Simulation summary

r²SCAN predicts that CaB₄S₇ (No. 31) has a mean atomic volume of 15.8 Å³ per atom.
r2SCAN + SOC gives C12H8Cl5NO (P-1) a r2SCAN band gap with spin-orbit coupling of 3.32 eV.
r²SCAN gives PtSr₄ (No. 221) a mean atomic volume of 44.5 Å³ per atom.
r²SCAN predicts that Ba2Ca2Zn (I4/mmm) has a spectral position of the reflectivity minimum of 480 nm and a reflectance at the dip minimum of 43 %.
r²SCAN gives Ga₄AgMg (No. 216) a g(EF) of 0.33 per eV per atom.
r2SCAN+U gives ZnFe2(AsO4)2(OH)2 (P21/c) a NN H–O separation of 0.98 Å, a NN As–O separation of 1.67 Å, a NN Fe–O separation of 1.91 Å and a NN Zn–O separation of 2.02 Å.
r²SCAN gives CaMg14ZnO16 (Pmmm) a distance to the convex hull of 42 meV atom⁻¹, a cohesive energy of the solid of 5.14 eV atom⁻¹ and a crystal density of 3.77 g/cm^3.
r2SCAN+rVV10 predicts that C₄H₁₀Cl₄NbS₂ (No. 4) has an electron DOS mass mde of 9.8 m_0, an effective density of states for electrons at T = 300 K of 7.7e+20 cm^-3, an energy offset of the next same-spin conduction band of 0.00 eV, an energy separation to the opposite-spin conduction band minimum of 0.39 eV, a mh* of 35 m_0 and a hole density-of-states effective mass of 14 m_0.
r²SCAN predicts that Au₂FeLa₅ (No. 55) has a magnitude of the Fe spin magnetic moment with spin-orbit coupling of 0.85 μ_B.
r²SCAN gives Sr2EuNbO6 (P21/c) a distance to the convex hull of 0.0 meV atom⁻¹, a cohesive energy of the solid of 6.11 eV atom⁻¹ and a crystal density of 5.94 g/cm^3.
r²SCAN predicts that Rh₃V₁₂Si (No. 47) has a g(EF) of 0.72 per eV per atom.
r2SCAN+U+rVV10 shifted to the HSE06 gap gives CrIn₃Tl₃Br₈ (No. 12) a static refractive index n(0) of 2.12, an optical dielectric constant of 4.49, an index of refraction at 589 nm of 2.24, a birefringence Δn at long wavelengths of 0.048, an optical anisotropy Δn (589 nm) of 0.052 and a photon energy hν at the 1 per micron onset of direct absorption of 2.36 eV.
r²SCAN gives Sc₄CSe₂ (No. 65) a plasma frequency of 2.98 eV, an rms band velocity at the Fermi level of 3.25 ×10⁵ m/s, a product of resistivity and mean free path of 19.4 ×10⁻¹⁶ Ω m², a lowest free-carrier plasma energy of 2.15 eV, a maximum Drude plasma frequency of 4.00 eV and a ρλ along the most favorable axis of 11.3 ×10⁻¹⁶ Ω m².
r²SCAN gives Ru₅HfSc₄ (No. 123) a worst-axis ρ0λ of 9.44 ×10⁻¹⁶ Ω m².
r²SCAN gives CuRh₄Y₅ (No. 123) a mean Y Bader volume of 14.9 Å^3, a mean Rh Bader volume of 25.7 Å^3 and a mean Cu Bader volume of 23.7 Å^3.
r²SCAN gives NaAcTi2O6 (Imm2) a calculated min. direct gap (incl. SOC) of 2.39 eV.